compound & space group & theory & density of states within about 0.2 eV of the Fermi energy [states/eV per atom] \\
\hline
BrNiS & Pmmn, No. 59 & rev-vdW-DF2 & 0.578 \\